rock-salt silver monochloride(0 0 1) surface (Fm-3m), 16.9 Å film by HSE06@PBE → calculated energy gap 2.51 eV [lab value: bulk AgCl (Fm-3m): band gap = 3.2 eV (298 K)]
WMoSe4 (Pmma), sheet, 1 layer by HSE06@PBE → IP 5.32 eV
MoFe2B4 (Immm), (001) surface, 6.3 Å film by PBEsol → average nearest-neighbor distance 1.937 angstrom, vertical distance between the film's topmost and bottommost nuclei 4.551 angstrom, smallest interatomic separation 1.792 angstrom
NbW2V3C3 (R3) by PET-OMat-S (machine-learned potential) → volume 12.1 Å^3/atom
InAl4Sb5 (Imm2), Ge substituting for Al (site 1 of 2), 12.5% Ge by PBE → lattice constant a 4.484 angstrom, lattice parameter b 22.38 angstrom, unit cell dimension c 6.322 angstrom, average distance from the impurity site to the 4 nearest atoms 2.765 angstrom, relative change in volume per atom 1.126 %
Ag (Fm-3m), (111) surface, 7.0 Å film by PBEsol → work function 4.54 eV [lab value: work function = 4.6 eV (single crystal, (111) face, UPS secondary electron cutoff)]
1T-nickel ditelluride (P-3m1) by PBEsol → formation energy per atom -0.27 eV/atom [lab value: formation enthalpy = -21 kcal/mol (298 K)]
corundum-type Ti2O3 (R-3c), (0001) surface, 4.7 Å film by LDA (remark: doubtful: it includes the strain energy of another functional's geometry) → surface formation energy 1.51 J/m^2
NbZrHfN3 (I4mm) by PBEsol → density of states within about 0.2 eV of the Fermi energy 0.375 states/eV per atom
ordered Sn0.5Ge0.5O2(1 0 0) surface (I-4m2), 7.8 Å film by HSE06@PBE → conduction band minimum below the vacuum level 4.83 eV
Mn4Al11 (P-1), Ti substituting for Mn (site 1 of 2), 1 in 8 by PBE → lattice constant a 5.018 angstrom, lattice parameter b 5.115 angstrom, unit cell dimension c 8.883 angstrom, average distance from the impurity site to the 10 nearest atoms 2.713 angstrom, relative change in volume per atom 2.376 %
Al5GaP3Sb3 (P1) by LDA → lattice constant a 4.085 angstrom, lattice parameter b 7.102 angstrom, unit cell dimension c 10.78 angstrom
TaWS2Se2 (P-6m2), neutral Se vacancy, 24-atom cell by PBE (remark: doubtful) → density of states within about 0.4 eV of the Fermi energy 0.408 states/eV per atom
rutile MnF2 (P42/mnm) by MS2 → calculated maximum gap around the Fermi energy 2.601 eV, calculated occupied-unoccupied gap 2.601 eV [lab value: band gap = 9.0 eV (rutile)]
TaNbCN (Cm), (010) surface, 6.0 Å film by LDA (remark: doubtful: it includes the strain energy of another functional's geometry) → surface formation energy 3.28 J/m^2
NbTaTiC3 (I4mm), neutral C vacancy (next to 1 Nb, 1 Ta and 4 Ti), 30-atom cell by revTPSS → density of states within about 0.4 eV of the Fermi energy 0.333 states/eV per atom
ScTiC2 (R-3m), Hf substituting for Sc, 25% Hf by PW91+SOC → density of states within about 0.4 eV of the Fermi energy 0.352 states/eV per atom
In3NAs2(11-20) surface (P3m1), 4.0 Å film by PBEsol → average nearest-neighbor distance 2.328 angstrom, vertical distance between the film's topmost and bottommost nuclei 3.046 angstrom, smallest interatomic separation 2.069 angstrom
InTe (R3m), sheet, 1 layer by r2SCAN+D3(BJ) → direction-averaged hole mass mh (harmonic mean) 2.785 m_e
WC-type TaC (P-6m2), (11-20) surface, 10.7 Å film by PBE → average nearest-neighbor distance 2.187 angstrom, vertical distance between the film's topmost and bottommost nuclei 8.890 angstrom, smallest interatomic separation 2.048 angstrom
MnNaSb (P4/nmm), Cr at the Mn position, 1 in 8 by vdW-DF2 (remark: doubtful: the moment doesn't fit the electron count, so bands are partly filled on this k-mesh) → total magnetic moment per cell 0.746 Bohr magnetons, maximum local spin moment 3.822 Bohr magnetons
Ga5P3AsSb (Cm), neutral P vacancy (site 2 of 3), 30-atom cell by PBEsol (remark: doubtful) → total magnetic moment per cell 0.249 Bohr magnetons, maximum local spin moment 0.031 Bohr magnetons
nickel trialuminide (NiAl3) (Pnma), (0 1 0) surface plane, 7.4 Å film by PBE → average nearest-neighbor distance 2.393 angstrom, vertical distance between the film's topmost and bottommost nuclei 6.146 angstrom, smallest interatomic separation 2.343 angstrom
C (Fd-3m), (111) surface, 6.2 Å film, hydrogen-capped by HSE03 → calculated energy gap 3.49 eV [lab value: bulk C (diamond, Fd-3m): band gap = 5.5 eV (bulk)]